Calculations on K6CoF8 [R-3m] with r2SCAN+U yield a calculated band gap E_g of 3.88 eV. With r²SCAN, we obtain for Ba2CaMg3Sn4 [P-4m2] a calculated band gap E_g of 0.00 eV. As measured, As2O3 (phase not stated) has a band gap of 4.0 eV. Calculations on As2O3 [P21] with HSE06 yield a calculated band gap E_g of 4.31 eV. Calculations on KLiCdSe2 [P3m1] with HSE06 yield a calculated band gap E_g of 2.10 eV. Calculations on CeHBr2 [R3m] with HSE06 yield a calculated band gap E_g of 4.17 eV. Calculations on CsBiMo2O8 [P-3] with HSE06 yield a calculated band gap E_g of 4.73 eV. Calculations on Ru(NH3)4(HSO3)2 [P21/c] with HSE06 yield a calculated band gap E_g of 4.50 eV. Calculations on Mg4ZnGa2 [Cmcm] with r²SCAN yield a calculated band gap E_g of 0.00 eV.